DFT results

* 5-layer stack of BN in Ab Ca Bc Ab Ba stacking, stacking written from the bottom layer up, anion sites capitalized: HSE06-D3(BJ) on r2SCAN+rVV10 geometries (remark: not checked against measurements) change in electrostatic potential from the bottom vacuum to the top vacuum -349.9 mV, 2D polarization P$_z$ (+z upward, normal to the layers) -3.098 pC/m
* parallel two-layer stack with GaSe (AbbA sites) below and PtSe$_2$ (CaB sites) above, atomic planes listed from the bottom, A/B/C for anions, layers strained to share one in-plane unit cell: rev-vdW-DF2 (remark: not checked against measurements) change in electrostatic potential from the bottom vacuum to the top vacuum -120.4 mV, rigid-layer shear mode frequency 14.6 cm^-1, interlayer breathing mode of rigid layers 25.4 cm^-1
* 4-layer stack of H-MoTe2 in AbA BcB CaC BcB stacking, stacking written from the bottom layer up, anion sites capitalized: HSE06-D3(BJ) on r2SCAN+rVV10 geometries (remark: not checked against measurements) change in electrostatic potential from the bottom vacuum to the top vacuum -53.1 mV, 2D polarization P$_z$ (+z upward, normal to the layers) -0.470 pC/m
* antiparallel bilayer of HfS2 on H-MoTe2 in AbA CbA stacking, atomic planes listed from the bottom, A/B/C for anions, layers strained to share one in-plane unit cell: rev-vdW-DF2 (remark: not checked against measurements; rough, as the gap is nearly or fully closed) change in electrostatic potential from the bottom vacuum to the top vacuum -313.9 mV, rigid-layer shear mode frequency 16.1 cm^-1, interlayer breathing mode of rigid layers 29.0 cm^-1
* bilayer of MoSSe (S-Mo-Se from the bottom) on WSe2 in AbA AbA stacking, atomic planes listed from the bottom, A/B/C for anions, layers strained to share one in-plane unit cell: optB86b-vdW (remark: not checked against measurements) change in electrostatic potential from the bottom vacuum to the top vacuum 660.8 mV
* antiparallel bilayer of H-WTe2 on H-MoTe2 midway between AbA BaB and AbA CbC stacking, atomic planes listed from the bottom, A/B/C for anions, layers strained to share one in-plane unit cell: optB86b-vdW (remark: not checked against measurements) change in electrostatic potential from the bottom vacuum to the top vacuum 37.2 mV
* R-type WS$_2$ homobilayer with AbA BcB stacking, out-of-plane pressure of 4 GPa, stacking labeled bottom to top, anions in uppercase: HSE06-D3(BJ) on r2SCAN+rVV10 geometries (remark: not checked against measurements) change in electrostatic potential from the bottom vacuum to the top vacuum -98.2 mV
* bilayer of α-In2Se3 (fourfold side down) in AbBcA CaAbC stacking, stacking written from the bottom layer up, anion sites capitalized: HSE06-D3(BJ) on r2SCAN+rVV10 geometries (remark: not checked against measurements; a layer's own planes slip at some shifts, so it may keep its form only by symmetry) change in electrostatic potential from the bottom vacuum to the top vacuum -2778.9 mV